Calculated properties

## NaSr4N2I3 [No. 166], Te dopant on an I site (Te_I)
r2SCAN+rVV10 results
room-temperature width of the acceptor's emission band: 0.33 eV
defect's Huang-Rhys factor: 12.4

## CdSO4 [No. 63]
r2SCAN+U, scaled to measurement results
energy of Mn²⁺'s emission from r2SCAN+U: 2.13 eV

## PdPb2 [No. 140]
r²SCAN results
formation energy: -0.21 eV per atom

## Th2N2Se [No. 164], (01-11) surface plane
r2SCAN+rVV10 results
ionization energy: 4.71 eV